Formula & Symmetry & Theory & Result \\
\hline
lithium strontium thorium fluoride Li2SrThF8 & I-4, #82 & r2SCAN & modulus of rigidity 25.7 GPa; E 68.6 GPa; lateral contraction ratio ν 0.33; density 4.97 g/cc; K 66.9 GPa; A^U 0.83 \\
intermetallic EuYbHg2Bi4 & I4mm, #107 & r2SCAN+rVV10 & shortest Hg–Bi distance 3.16 Å; shortest Yb–Hg distance 3.37 Å; closest Bi–Bi contact distance 3.38 Å; shortest Eu–Bi distance 3.40 Å \\